Computed values

| crystal | symmetry | case | functional | remark | result |
|---|---|---|---|---|---|
| Rh3Pt | I4/mmm, No. 139 | (100)-oriented surface, film 3.8 angstroms in thickness | vdW-DF-C09 | - | E_vac − EF 5.4 eV |
| ZnBr2 | I-42d | (110) surface, 6.1 Å film | HSE12 | - | theoretical minimum direct band gap 5.050 eV |
| RuN2 | Pnnm | V substituting for Ru, 1 in 8 | HSE06 hybrid DFT | doubtful: it includes the strain energy of another functional's geometry | substitution energy E_sub -1.8 eV |
| Y5Ru2Au | Fmmm | neutral Ru vacancy (site 1 of 2), 32-atom cell | DFT (PBEsol) | - | density of electronic states g(E) within roughly 0.4 eV on either side of the Fermi level 0.868 states/eV per atom |